DFT results

crystal & case & functional & remark & result \\
\hline
amorphous In-Ga-Zn oxide (In:Ga:Zn = 3:2:1) & O atom (neighbours In at 2.10 Å (which has 6 O), In at 2.18 Å (6 O), In at 2.19 Å (5 O), In at 2.64 Å (6 O)), defect-free, quenched sample 8, 1 eV broadening, energy scale calibrated to ZnO's measured peak & LAK with a full core hole on r²SCAN geometries & not checked against measurements; a learned potential made the glass & O K-edge absorption cross section at the 1st of 3 peaks 1.05 Mb; O K-edge absorption cross section at the 2nd of 3 peaks 0.63 Mb; O K-edge XAS peak height (absolute cross section, 3rd of 3 peaks) 0.63 Mb \\
amorphous In-Ga mixed oxide with a molar In-to-Ga ratio of 2:1 & O atom (neighbours Ga at 1.92 Å (which has 4 O), Ga at 1.93 Å (6 O), In at 2.23 Å (4 O), In at 2.62 Å (7 O); 2.34 Å from the defect) at an O vacancy (charge 0; the missing O was bonded to 2 In and 1 Ga; nearest metals In at 1.5 Å, In at 1.8 Å, Ga at 1.9 Å, Ga at 3.5 Å and In at 3.6 Å), 1 eV broadening, energy scale calibrated to ZnO's measured peak & r²SCAN with half a core hole & not checked against measurements; a learned potential made the glass & O K-edge absorption cross section at the 1st of 3 peaks 1.00 Mb; O K-edge absorption cross section at the 2nd of 3 peaks 1.10 Mb; O K-edge XAS peak height (absolute cross section, 3rd of 3 peaks) 0.58 Mb \\
amorphous In-Ga mixed oxide with a molar In-to-Ga ratio of 1:2 & O atom (neighbours Ga at 1.83 Å (which has 4 O), In at 2.07 Å (4 O), In at 2.13 Å (6 O)), defect-free, quenched sample 1, 1 eV broadening, energy scale calibrated to ZnO's measured peak & r²SCAN with a full core hole & not checked against measurements; a learned potential made the glass & O K-edge absorption cross section at the 1st of 2 peaks 1.37 Mb; O K-edge absorption cross section at the 2nd of 2 peaks 0.80 Mb \\
amorphous Ga$_{2}$O$_{3}$ & O atom (neighbours Ga at 1.78 Å (which has 4 O), Ga at 1.97 Å (6 O), Ga at 2.00 Å (6 O)), defect-free, quenched sample 8, 1 eV broadening, energy scale calibrated to ZnO's measured peak & r²SCAN with a full core hole & not checked against measurements; a learned potential made the glass & O K-edge absorption cross section at the 1st of 3 peaks 1.18 Mb; O K-edge absorption cross section at the 2nd of 3 peaks 0.82 Mb; O K-edge XAS peak height (absolute cross section, 3rd of 3 peaks) 0.43 Mb \\
amorphous InGaZnO4 (cooled at 270 K/ps) & O atom (neighbours Ga at 1.92 Å (which has 5 O), Zn at 1.94 Å (4 O), Zn at 2.08 Å (5 O), In at 2.36 Å (6 O)), defect-free, quenched sample 7, 1 eV broadening, energy scale calibrated to ZnO's measured peak & LAK with a full core hole on r²SCAN geometries & not checked against measurements; a learned potential made the glass & O K-edge absorption cross section at the 1st of 3 peaks 1.08 Mb; O K-edge absorption cross section at the 2nd of 3 peaks 0.67 Mb; O K-edge XAS peak height (absolute cross section, 3rd of 3 peaks) 0.65 Mb \\
amorphous In$_{2}$O$_{3}$ & O atom (neighbours In at 2.11 Å (which has 5 O), In at 2.19 Å (6 O), In at 2.31 Å (6 O), In at 2.34 Å (6 O), In at 2.62 Å (6 O); 2.44 Å from the defect) at an O vacancy (charge +2; the missing O was bonded to 3 In; nearest metals In at 2.2 Å, In at 2.3 Å, In at 2.4 Å, In at 3.1 Å and In at 3.2 Å), 1 eV broadening, energy scale calibrated to ZnO's measured peak & LAK with a full core hole on r²SCAN geometries & not checked against measurements; a learned potential made the glass & O K-edge absorption cross section at the 1st of 2 peaks 1.09 Mb; O K-edge absorption cross section at the 2nd of 2 peaks 0.84 Mb \\
amorphous multicomponent oxide with In, Ga and Zn cations in a mole ratio of 1:4:1 & O atom (neighbours Ga at 1.84 Å (which has 4 O), Ga at 1.89 Å (4 O), Ga at 1.90 Å (4 O)), defect-free, quenched sample 8, 1 eV broadening, energy scale calibrated to ZnO's measured peak & LAK with a full core hole on r²SCAN geometries & not checked against measurements; a learned potential made the glass & O K-edge absorption cross section at the 1st of 2 peaks 1.36 Mb; O K-edge absorption cross section at the 2nd of 2 peaks 0.83 Mb \\
amorphous multicomponent oxide with In, Ga and Zn cations in a mole ratio of 1:2:1 & O atom (neighbours Ga at 1.81 Å (which has 4 O), Ga at 1.86 Å (4 O)), defect-free, quenched sample 8, 1 eV broadening, energy scale calibrated to ZnO's measured peak & LAK with a full core hole on r²SCAN geometries & not checked against measurements; a learned potential made the glass & O K-edge absorption cross section at the 1st of 2 peaks 0.89 Mb; O K-edge absorption cross section at the 2nd of 2 peaks 0.77 Mb \\
amorphous In-Ga-Zn oxide (In:Ga:Zn = 4:2:3) & O atom (of a hydroxyl; neighbours In at 2.13 Å (which has 5 O), Zn at 2.16 Å (4 O), In at 2.22 Å (5 O); H at 0.976 Å; 0.98 Å from the defect) at interstitial H (charge +1; as a hydroxyl; nearest metals In at 2.6 Å, In at 2.7 Å, Zn at 2.9 Å, In at 3.2 Å and In at 3.3 Å), 1 eV broadening, energy scale calibrated to ZnO's measured peak & r²SCAN with half a core hole & not checked against measurements; a learned potential made the glass & O K-edge absorption cross section at the 1st of 3 peaks 0.71 Mb; O K-edge absorption cross section at the 2nd of 3 peaks 1.62 Mb; O K-edge XAS peak height (absolute cross section, 3rd of 3 peaks) 0.70 Mb \\
amorphous In-Zn mixed oxide with a molar In-to-Zn ratio of 1:1 & O atom (neighbours In at 2.12 Å (which has 6 O), In at 2.18 Å (6 O), In at 2.27 Å (6 O), In at 2.45 Å (6 O)), defect-free, quenched sample 5, 1 eV broadening, energy scale calibrated to ZnO's measured peak & r²SCAN with half a core hole & not checked against measurements; a learned potential made the glass & O K-edge absorption cross section at the 1st of 3 peaks 1.54 Mb; O K-edge absorption cross section at the 2nd of 3 peaks 0.71 Mb; O K-edge XAS peak height (absolute cross section, 3rd of 3 peaks) 0.85 Mb \\
amorphous multicomponent oxide with In, Ga and Zn cations in a mole ratio of 2:1:3 & O atom (neighbours Ga at 1.78 Å (which has 4 O), Zn at 1.88 Å (4 O), Zn at 1.97 Å (4 O)), defect-free, quenched sample 7, 1 eV broadening, energy scale calibrated to ZnO's measured peak & r²SCAN with a full core hole & not checked against measurements; a learned potential made the glass & O K-edge absorption cross section at the 1st of 2 peaks 1.12 Mb; O K-edge absorption cross section at the 2nd of 2 peaks 0.88 Mb \\
amorphous In-Zn mixed oxide with a molar In-to-Zn ratio of 1:2 & O atom (neighbours Zn at 1.89 Å (which has 3 O), Zn at 1.96 Å (4 O), Zn at 2.00 Å (4 O), Zn at 2.05 Å (4 O); 3.11 Å from the defect) at an O vacancy (charge 0; the missing O was bonded to 2 In and 2 Zn; nearest metals In at 1.5 Å, Zn at 1.9 Å, Zn at 2.4 Å, In at 2.5 Å and Zn at 2.9 Å), 1 eV broadening, energy scale calibrated to ZnO's measured peak & r²SCAN with half a core hole & not checked against measurements; a learned potential made the glass; includes a lasting rearrangement of the glass & O K-edge absorption cross section at the 1st of 2 peaks 1.30 Mb; O K-edge absorption cross section at the 2nd of 2 peaks 0.60 Mb \\
amorphous In-Zn mixed oxide with a molar In-to-Zn ratio of 5:1 & O atom (neighbours In at 2.14 Å (which has 5 O), In at 2.18 Å (6 O), In at 2.18 Å (6 O), In at 2.37 Å (6 O); 3.35 Å from the defect) at an O vacancy (charge +2; the missing O was bonded to 2 In and 1 Zn; nearest metals Zn at 2.1 Å, In at 2.5 Å, In at 2.5 Å, Zn at 2.6 Å and In at 3.4 Å), 1 eV broadening, energy scale calibrated to ZnO's measured peak & r²SCAN with half a core hole & not checked against measurements; a learned potential made the glass & O K-edge absorption cross section at the 1st of 3 peaks 1.04 Mb; O K-edge absorption cross section at the 2nd of 3 peaks 0.89 Mb; O K-edge XAS peak height (absolute cross section, 3rd of 3 peaks) 0.40 Mb \\
amorphous Ga-Zn mixed oxide with a molar Ga-to-Zn ratio of 1:1 & O atom (neighbours Zn at 1.95 Å (which has 4 O), Ga at 1.97 Å (4 O), Zn at 2.00 Å (4 O), Ga at 2.01 Å (4 O); 2.06 Å from the defect) at an O vacancy (charge +2; the missing O was bonded to 1 Ga and 2 Zn; nearest metals Ga at 1.8 Å, Zn at 2.1 Å, Zn at 2.2 Å, Ga at 3.2 Å and Zn at 3.5 Å), 1 eV broadening, energy scale calibrated to ZnO's measured peak & r²SCAN with half a core hole & not checked against measurements; a learned potential made the glass & O K-edge absorption cross section at the 1st of 2 peaks 1.33 Mb; O K-edge absorption cross section at the 2nd of 2 peaks 1.58 Mb \\
amorphous In-Zn mixed oxide with a molar In-to-Zn ratio of 2:1 & O atom (neighbours Zn at 2.03 Å (which has 4 O), In at 2.14 Å (5 O), In at 2.25 Å (6 O), In at 2.29 Å (6 O); 2.67 Å from the defect) at an O vacancy (charge 0; the missing O was bonded to 3 In and 1 Zn; nearest metals In at 1.7 Å, In at 2.2 Å, Zn at 2.3 Å, In at 2.7 Å and Zn at 3.4 Å), 1 eV broadening, energy scale calibrated to ZnO's measured peak & r²SCAN with half a core hole & not checked against measurements; a learned potential made the glass; it may ionize in a larger cell & O K-edge absorption cross section at the 1st of 3 peaks 1.06 Mb; O K-edge absorption cross section at the 2nd of 3 peaks 1.08 Mb; O K-edge XAS peak height (absolute cross section, 3rd of 3 peaks) 0.91 Mb \\
amorphous Ga-Zn mixed oxide with a molar Ga-to-Zn ratio of 2:1 & O atom (neighbours Ga at 1.90 Å (which has 5 O), Zn at 1.99 Å (4 O), Zn at 2.01 Å (4 O), Zn at 2.03 Å (4 O)), defect-free, quenched sample 6, 1 eV broadening, energy scale calibrated to ZnO's measured peak & r²SCAN with a full core hole & not checked against measurements; a learned potential made the glass & O K-edge absorption cross section at the 1st of 3 peaks 1.24 Mb; O K-edge absorption cross section at the 2nd of 3 peaks 0.67 Mb; O K-edge XAS peak height (absolute cross section, 3rd of 3 peaks) 0.59 Mb \\